DFT results

formula & system & theory & remark & result \\
\hline
In-Ga-O in the amorphous phase (In:Ga at. ratio 1:1) & Ga atom (bonded to 4 O; 2.99 Å from the defect) at interstitial H (charge -1; as H on metal; nearest metals Ga at 1.7 Å, In at 1.9 Å, Ga at 2.9 Å, Ga at 3.0 Å and In at 3.5 Å) & LAK on r²SCAN geometries & such values missed their lab check; a learned potential made the glass; usually not the lowest form at this charge & quadrupole coupling C_Q of ⁷¹Ga 24.4 MHz \\
Ga-Zn-O in the amorphous phase (Ga:Zn at. ratio 2:1) & Ga atom (bonded to 4 O at 1.79 to 1.99 Å), defect-free, quenched sample 4 & LAK on r²SCAN geometries & such values missed their lab check; a learned potential made the glass & quadrupole coupling C_Q of ⁷¹Ga -30.9 MHz \\
In-Ga-O in the amorphous phase (In:Ga at. ratio 1:2) & Ga atom (bonded to 4 O at 1.80 to 1.93 Å), defect-free, quenched sample 4 & r²SCAN with semicore states & such values missed their lab check; a learned potential made the glass & quadrupole coupling C_Q of ⁷¹Ga -25.1 MHz \\
amorphous In-Ga oxide (In:Ga = 1:5) & Ga atom (neighbours O at 1.82, 1.86, 1.87 and 1.93 Å; nearest metal Ga at 2.88 Å; 2.46 Å from the defect) at interstitial H (charge +1; as a hydroxyl; nearest metals Ga at 2.5 Å, In at 2.6 Å, Ga at 2.6 Å, Ga at 2.7 Å and In at 2.8 Å) & LAK on r²SCAN geometries & such values missed their lab check; a learned potential made the glass & quadrupole coupling C_Q of ⁷¹Ga 22.5 MHz; field-gradient asymmetry η 0.11 \\
amorphous Ga$_{2}$O$_{3}$ (a-Ga$_{2}$O$_{3}$) & Ga atom (bonded to 4 O; 2.76 Å from the defect) at an O vacancy (charge +2; the missing O was bonded to 3 Ga; nearest metals Ga at 1.7 Å, Ga at 2.0 Å, Ga at 2.8 Å, Ga at 3.3 Å and Ga at 3.3 Å) & DFT-r2SCAN & such values missed their lab check; a learned potential made the glass; includes a lasting rearrangement of the glass & quadrupole coupling C_Q of ⁷¹Ga 22.6 MHz; field-gradient asymmetry η 0.78 \\
amorphous Ga-Zn oxide (Ga:Zn = 1:2) & Ga atom (bonded to 4 O at 1.84 to 1.92 Å), defect-free, quenched sample 7 & LAK on r²SCAN geometries & such values missed their lab check; a learned potential made the glass & quadrupole coupling C_Q of ⁷¹Ga 14.6 MHz \\
In-Ga-O in the amorphous phase (In:Ga at. ratio 2:1) & Ga atom (bonded to 4 O; 3.12 Å from the defect) at an O vacancy holding one H (charge -1; as H on metal; the missing O was bonded to 2 In and 1 Ga; nearest metals Ga at 1.6 Å, In at 1.9 Å, In at 2.4 Å, In at 3.1 Å and Ga at 3.1 Å) & HSE06 on r²SCAN geometries & such values missed their lab check; a learned potential made the glass; metals trap two of the electrons, and in HSE06 such forms are almost never as stable as charge +1 & quadrupole coupling C_Q of ⁷¹Ga -17.5 MHz \\
Ga-Zn-O in the amorphous phase (Ga:Zn at. ratio 5:1) & Ga atom (bonded to 5 O; 3.69 Å from the defect) at an O vacancy (charge +2; the missing O was bonded to 3 Ga; nearest metals Ga at 1.9 Å, Ga at 2.2 Å, Ga at 2.3 Å, Ga at 3.0 Å and Ga at 3.5 Å) & DFT-r2SCAN & such values missed their lab check; a learned potential made the glass & quadrupole coupling C_Q of ⁷¹Ga -17.0 MHz; field-gradient asymmetry η 0.52 \\
amorphous In-Ga-Zn oxide (In:Ga:Zn = 10:1:1) & Ga atom (bonded to 5 O at 1.89 to 2.00 Å), defect-free, quenched sample 6 & LAK on r²SCAN geometries & such values missed their lab check; a learned potential made the glass & quadrupole coupling C_Q of ⁷¹Ga 23.6 MHz \\
non-crystalline In–Ga–Zn oxide with [In]:[Ga]:[Zn] = 2:1:1 & Ga atom (bonded to 4 O; 2.87 Å from the defect) at an O vacancy with one H 2.9 Å away (charge -1; as H on metal; the missing O was bonded to 2 In, 1 Ga and 1 Zn; the metals nearest to the vacant site are Ga at 1.6 Å, In at 1.9 Å, Zn at 2.3 Å, In at 2.3 Å and Zn at 3.0 Å) & LAK on r²SCAN geometries & such values missed their lab check; a learned potential made the glass; it may ionize in a larger cell; metals trap two of the electrons, and in HSE06 such forms are almost never as stable as charge +1; the sign means little, as η is near 1 & quadrupole coupling C_Q of ⁷¹Ga -15.6 MHz \\
non-crystalline In–Ga–Zn oxide with [In]:[Ga]:[Zn] = 3:2:1 & Ga atom (bonded to 5 O; 3.16 Å from the defect) at an O vacancy (charge 0; the missing O was bonded to 1 In, 1 Ga and 2 Zn; nearest metals Ga at 1.7 Å, Zn at 2.0 Å, In at 2.4 Å, Zn at 2.5 Å and Ga at 3.2 Å) & LAK on r²SCAN geometries & such values missed their lab check; a learned potential made the glass; the sign means little, as η is near 1 & quadrupole coupling C_Q of ⁷¹Ga 13.5 MHz \\
non-crystalline In–Ga–Zn oxide with [In]:[Ga]:[Zn] = 1:4:1 & Ga atom (bonded to 4 O; 2.35 Å from the defect) at interstitial H (charge -1; as a hydroxyl; nearest metals Ga at 2.3 Å, Ga at 2.4 Å, Ga at 2.6 Å, Ga at 2.7 Å and Ga at 2.8 Å) & DFT-r2SCAN & such values missed their lab check; a learned potential made the glass; metals trap two of the electrons, and in HSE06 such forms are almost never as stable as charge +1; includes a lasting rearrangement of the glass & quadrupole coupling C_Q of ⁷¹Ga 22.1 MHz; field-gradient asymmetry η 0.26 \\
non-crystalline In–Ga–Zn oxide with [In]:[Ga]:[Zn] = 2:1:3 & Ga atom (bonded to 5 O; 3.40 Å from the defect) at an O vacancy holding one H (charge -1; as H on metal; the missing O was bonded to 2 In and 2 Zn; nearest metals Zn at 1.7 Å, In at 1.8 Å, Zn at 2.0 Å, In at 2.4 Å and In at 3.5 Å) & LAK on r²SCAN geometries & such values missed their lab check; a learned potential made the glass; it may ionize in a larger cell; metals trap two of the electrons, and in HSE06 such forms are almost never as stable as charge +1 & quadrupole coupling C_Q of ⁷¹Ga 16.4 MHz \\
Ga-Zn-O in the amorphous phase (Ga:Zn at. ratio 1:1) & Ga atom (with a share of the trapped electrons; neighbours O at 1.91, 1.92 and 1.99 Å; nearest metal Zn at 2.53 Å; 1.58 Å from the defect) at an O vacancy with one H 2.5 Å away (charge -1; as H on metal; the missing O was bonded to 1 Ga and 2 Zn; the metals nearest to the vacant site are Ga at 1.6 Å, Zn at 1.7 Å, Zn at 2.2 Å, Ga at 2.9 Å and Ga at 3.3 Å) & DFT-r2SCAN & such values missed their lab check; a learned potential made the glass; metals trap two of the electrons & quadrupole coupling C_Q of ⁷¹Ga 38.6 MHz; field-gradient asymmetry η 0.47 \\
non-crystalline In–Ga–Zn oxide with [In]:[Ga]:[Zn] = 2:3:1 & Ga atom (bonded to 4 O at 1.80 to 1.90 Å), defect-free, quenched sample 8 & LAK on r²SCAN geometries & such values missed their lab check; a learned potential made the glass; the sign means little, as η is near 1 & quadrupole coupling C_Q of ⁷¹Ga 13.9 MHz \\
non-crystalline In–Ga–Zn oxide with [In]:[Ga]:[Zn] = 1:2:1 & Ga atom (bonded to 4 O; to 5 O without the defect; 3.48 Å from the defect) at interstitial H (charge -1; as H on metal; nearest metals Ga at 1.5 Å, Zn at 2.3 Å, Ga at 3.1 Å, Ga at 3.2 Å and Ga at 3.2 Å) & LAK on r²SCAN geometries & such values missed their lab check; a learned potential made the glass; usually not the lowest form at this charge & quadrupole coupling C_Q of ⁷¹Ga 24.7 MHz \\
non-crystalline In–Ga–Zn oxide with [In]:[Ga]:[Zn] = 3:1:2 & Ga atom (bonded to 5 O; 3.73 Å from the defect) at interstitial H (charge +1; as a hydroxyl; nearest metals Zn at 2.4 Å, In at 2.5 Å, Zn at 2.7 Å, In at 2.8 Å and Ga at 2.8 Å) & HSE06 on r²SCAN geometries & such values missed their lab check; a learned potential made the glass & quadrupole coupling C_Q of ⁷¹Ga -5.9 MHz \\
non-crystalline In–Ga–Zn oxide with [In]:[Ga]:[Zn] = 1:3:6 & Ga atom (bonded to 4 O; 3.96 Å from the defect) at an O vacancy holding one H (charge -1; as H on metal; the missing O was bonded to 1 Ga and 3 Zn; nearest metals Zn at 1.9 Å, Zn at 2.0 Å, Ga at 2.1 Å, Zn at 2.7 Å and Ga at 2.8 Å) & HSE06 on r²SCAN geometries & such values missed their lab check; a learned potential made the glass; metals trap two of the electrons, and in HSE06 such forms are almost never as stable as charge +1 & quadrupole coupling C_Q of ⁷¹Ga 21.6 MHz \\
non-crystalline In–Ga–Zn oxide with [In]:[Ga]:[Zn] = 1:1:4 & Ga atom (bonded to 5 O at 1.88 to 2.10 Å), defect-free, quenched sample 6 & LAK on r²SCAN geometries & such values missed their lab check; a learned potential made the glass & quadrupole coupling C_Q of ⁷¹Ga -7.3 MHz \\
non-crystalline In–Ga–Zn oxide with [In]:[Ga]:[Zn] = 4:1:1 & Ga atom (bonded to 4 O; 3.99 Å from the defect) at an O vacancy holding two H (charge +2; as one H on metal and a hydroxyl; the missing O was bonded to 4 In; nearest metals In at 2.1 Å, In at 2.3 Å, In at 2.5 Å, In at 2.6 Å and Ga at 3.3 Å) & LAK on r²SCAN geometries & such values missed their lab check; a learned potential made the glass & quadrupole coupling C_Q of ⁷¹Ga -6.9 MHz \\
non-crystalline In–Ga–Zn oxide with [In]:[Ga]:[Zn] = 1:3:2 & Ga atom (bonded to 5 O; to 4 O without the defect; 2.64 Å from the defect) at an O vacancy (charge 0; the missing O was bonded to 3 Ga; nearest metals Ga at 1.6 Å, Ga at 2.5 Å, Zn at 2.6 Å, Ga at 2.6 Å and Ga at 3.3 Å) & DFT-r2SCAN & such values missed their lab check; a learned potential made the glass & quadrupole coupling C_Q of ⁷¹Ga -16.1 MHz; field-gradient asymmetry η 0.58 \\